Computed values

Within r2SCAN+rVV10, (Na, Y)-codoped w-ZnO with Na on 4.17% and Y on 4.17% of cation sites (stress-free, one quasi-random Zn44Na2Y2O48 cell, uniform polarization reversal through the layered hexagonal structure) is found to have a mean distance moved by the anions relative to the cations of 1.199 Å and an average dynamical charge per anion along the switching path of -2.00 e.